formula & space group & system & method & result \\
\hline
ordered Si0.5Ge0.3Sn0.2 & Cm, monoclinic & silicon-site antimony (site 4 of 5), 1 in 15 & DFT-PBE & unit cell dimension a 7.174 Å; lattice constant b 4.126 Å; lattice constant c 16.95 Å; mean distance between the dopant and its 4 nearest neighbours 2.740 Å; ΔV_atom/V_atom 2.299 % \\
ordered In0.8Ga0.2P0.4As0.6 & R3m, rhombohedral & - & DFT-PBEsol & unit cell dimension a 4.187 Å; lattice constant c 51.41 Å; density 5.206 g/cm3; mean nearest-neighbour distance 2.543 Å; separation of the closest pair of atoms 2.453 Å \\
TiSiC2 & P63mc & As substituting for C (next to 1 Si and 3 Ti), 1 in 16 & DFT-PBE & unit cell dimension a 3.258 Å; lattice constant c 10.72 Å; mean distance between the dopant and its 4 nearest neighbours 2.337 Å; ΔV_atom/V_atom 4.183 % \\
ordered Mg0.5Cd0.5Te & R3m, rhombohedral & - & DFT-PBE & unit cell dimension a 4.648 Å; lattice constant c 22.69 Å \\
ordered CoGe0.25Si0.75 & R3, rhombohedral & - & DFT (LDA) & unit cell dimension a 6.216 Å; lattice constant c 7.659 Å \\
ordered Ga0.25Al0.75 & P21/m, monoclinic & - & DFT-PBE & unit cell dimension a 7.049 Å; lattice constant b 2.908 Å; lattice constant c 7.050 Å; density 3.676 g/cm3; mean nearest-neighbour distance 2.846 Å; conventional unit-cell parameter β 109.6 deg \\
ordered Ba0.5Sr0.5TiO3 & Amm2, orthorhombic & - & DFT-PBEsol & unit cell dimension a 3.928 Å; lattice constant b 7.867 Å; lattice constant c 7.971 Å \\
ordered Mg0.5Zn0.5I2 & P2/m, monoclinic & - & r2SCAN+D3(BJ) & unit cell dimension a 6.848 Å; lattice constant b 4.086 Å; lattice constant c 7.105 Å; density 4.989 g/cm3; mean nearest-neighbour distance 2.865 Å; conventional unit-cell parameter β 90.08 deg \\
Al5 N6 Sc1 & Cm, monoclinic & - & DFT-PBEsol & unit cell dimension a 11.46 Å; lattice constant b 3.173 Å; lattice constant c 7.481 Å \\
Cu & - & (0001) thin film, about 8 Å thick & DFT-PBEsol & unit cell dimension a 2.523 Å; mean nearest-neighbour distance 2.506 Å; distance between the outermost atomic planes 6.129 Å \\
Ga2 In1 Sb3 & Cm, monoclinic & - & DFT-r2SCAN & unit cell dimension a 7.683 Å; lattice constant b 13.30 Å; lattice constant c 4.442 Å; density 5.556 g/cm3; mean nearest-neighbour distance 2.682 Å; conventional unit-cell parameter β 125.3 deg \\
ordered Hg0.5Zn0.5Te & P3m1, trigonal & - & DFT-PBE & unit cell dimension a 4.524 Å; lattice constant c 22.27 Å \\